First-principles data

Crystal; System; Functional; Remark; Infrared intensity per cell for polarization perpendicular to the surface [km/mol]
a-SiO₂ with 4.1 surface OH sites per nm²; "band of the O-H stretch of weakly hydrogen-bonded OH bonded to Si (mixed with the O-H stretch of hydrogen-bonded OH bonded to Si; one mode per cell) at the reacting site before the step O-H* + O-Si(nPr)Cl2* → (O)2Si(nPr)Cl* + HCl (earlier: Si(nPr)Cl3 binds at O-H and loses Cl as HCl), 1.5 nm² cell"; rev-vdW-DF2; "not checked against measurements; one small patch, and a learned potential made the glass"; 1.8